DFT results

| Compound | System | Theory | Principal ¹³C hyperfine value (smallest in size) [MHz] | Principal ¹³C hyperfine value (middle in size) [MHz] | Principal ¹³C hyperfine value (largest in size) [MHz] | Core-polarization part of the isotropic ¹³C hyperfine coupling [MHz] |
|---|---|---|---|---|---|---|
| 4H-SiC | B substituting for Si paired with interstitial C, 4H polytype, charge 0, spin 1/2, on the hexagonal site of Si, about Cs symmetry, nucleus: C with 4 Si at 1.87 to 1.89 Å, 4.29 Å from the atom with the most spin, mean of 2 alike | HSE06 | 9.82 | 9.86 | 13.5 | -0.92 |